Formula, Symmetry, System, Functional, Remark, Result
As-vacancy defect close to the HfO2-on-InAs(001) interface (InAs termination: In), -, "distance into InAs from interface 1 of 5.0 Å, interface 1 being the upper (001) face of InAs with cation termination, against HfO2, neighbours 4 In", HISS, one site in one model; one charge is only metastable; the defect moves or rebonds away from this site; not converged with the cell's size; the same calculation in HSE06 missed its lab check, -1/-3 trap level above the InAs valence band edge 1.23 eV; -2/-3 trap level above the InAs valence band edge 1.12 eV
AlSb, "F-43m, No. 216", pure shear stress on the (111) plane in the [1-10] direction, HSE06 on r2SCAN geometries, on a coarse k-mesh that may miss the band edges, bandgap at the r2SCAN peak stress 0.00 eV